- Si2N2O (space group Cmc21), N on O's site next to N on O's site, charge -1, spin 1/2, about Cs symmetry, nucleus: O with 2 Si at 1.62 Å, 5.19 Å from the atom with the most spin, mean of 2 alike: r2SCAN on HSE06 geometries (remark: this charge is never the stable one; in a test radical the isotropic part was over 25% off the all-electron value) Fermi contact hyperfine coupling a_iso of ¹⁷O -3.15 MHz, ¹⁷O anisotropic HFCC A_aniso (A∥ = A_iso + 2A_aniso) -0.51 MHz
- near-interface V_O(F)_2 defect in the Al₂O₃/4H-SiC(0001) stack, 0.8 Å into the amorphous Al2O3 from interface 1, the Si face, (0001), of 4H-SiC against Al2O3: HSE06 (remark: one site in one model; shallow levels aren't counted; includes a wider rearrangement of the stack) stable charge state across the 4H-SiC band gap 0.00 e